Simulation summary

PBEsol gives HfTiO4 (C2/m, No. 12) a mean atomic volume of 13 Å3/atom.

Measurements on CuInSe2 (I-42d) find a formation enthalpy of -200 kJ/mol. PBE predicts that α-CuInSe2 (remark: doubtful: it includes the strain energy of another functional's geometry) has a formation energy from the elements of -0.4 eV per atom.

PBEsol gives a Sn-on-In substitution (Sn_In) (site 2 of 2) in In2ScGaO6 (R3, No. 146) (on 1 of 8 sublattice sites) a calculated widest DOS gap near the Fermi level EF of 2.173 eV and a calculated HOMO-LUMO gap of 0.000 eV.

rev-vdW-DF2 gives a neutral vacant S site (Va_S) (6-fold site) in Ti2OSSe (P-6m2, No. 187) (30-atom supercell, referenced to the pure elements) an E_f of 4.5 eV.

PET-OMat-S (machine-learned potential) predicts that PdNi5 (C2/m, No. 12) has a mean atomic volume of 12 Å3/atom.

PBE+D3(BJ) predicts that a sheet of Zn2PI (R3m) (4 layers) has a hole effective mass (harmonic mean over directions) of 0.177 mₑ.

PBE gives a free-standing 2D crystal of Hf4S3Se5 a calculated bandgap energy of 0.7 eV.

PBEsol gives a Pt-on-Ni substitution (Pt_Ni) in cubic Laves phase ZrNi2 (on 1 of 16 sublattice sites) an a-axis length of 6.913 Å, an average distance from the impurity site to the 6 nearest atoms of 2.511 Å and a ΔV/V (per-atom volumes) of 1.711 %.